Computed values

Within r2SCAN, a (110)-oriented cubic IrRhTiZn surface (space group F$\bar{4}$3m, #216) (terminated by IrRhTiZn over IrRhTiZn) is found to have an outer atoms move out from slab middle (Ti) of -0.07 Å, an outer atoms move out from slab middle (Rh) of -0.10 Å, an outer atoms move out from slab middle (Ir) of -0.11 Å and an outer atoms move out from slab middle (Zn) of 0.30 Å.

Within r2SCAN, the (100) surface of Y2P4O13 (space group C2221) (ending in half a plane of O over 2 O) is found to have an outer atoms move out from slab middle (O) of 0.35 Å.

Within r2SCAN, a (110)-oriented monoclinic Ba$_2$O$_5$Sc$_2$ surface (space group C2/c, #15) (terminated by a half layer of O over O and Ba) is found to have an outer atoms move out from slab middle (O) of -0.42 Å.

a (10$\bar{1}$1)-oriented rhombohedral AlRhY$_4$Zn$_2$ surface (space group R$\bar{3}$m, #166) (terminated by a half layer of Al over Y) was studied in r2SCAN, where its outer atoms move out from slab middle (Al) equals -0.26 Å.

a (211)-oriented cubic caesium surface (space group Im$\bar{3}$m, #229) (terminated by Cs over Cs) was studied in r2SCAN, where its outer atoms move out from slab middle (Cs) equals -0.18 Å.

Within r2SCAN, the (100) surface of La4Ni2Zn3 (space group P2/m) (ending in half a plane of Zn over La) is found to have an outer atoms move out from slab middle (Zn) of -0.43 Å.

Within r2SCAN, the (110) surface of BiGa2S4 (space group P4/nnc) (ending in half a plane of Bi over S) is found to have an outer atoms move out from slab middle (Bi) of -0.45 Å.

a (011)-oriented orthorhombic Ca$_2$PdZn$_2$ surface (space group Immm, #71) (terminated by Ca over Zn) was studied in r2SCAN, where its outer atoms move out from slab middle (Ca) equals 0.04 Å.

a (100)-oriented tetragonal O$_4$TaV surface (space group I4$_1$md, #109) (terminated by O over TaVO$_2$) was studied in r2SCAN+U, where its outer atoms move out from slab middle (O) equals -0.03 Å.

A (110)-oriented surface of purple gold (AuAl$_2$) (terminated by a half layer of AuAl$_2$ over AuAl$_2$) was studied in r2SCAN, where its outer atoms move out from slab middle (Au) equals -0.20 Å and its outer atoms move out from slab middle (Al) equals -0.24 Å.

a (10$\bar{1}$1)-oriented Mn5Si3-type pentatitanium trisilicide surface (terminated by a half layer of Ti over Si) was studied in r2SCAN, where its outer atoms move out from slab middle (Ti) equals -0.27 Å.

Within r2SCAN, a (001)-oriented double perovskite La$_2$NaO$_6$Os surface (terminated by a half layer of La over O) is found to have an outer atoms move out from slab middle (La) of -0.38 Å.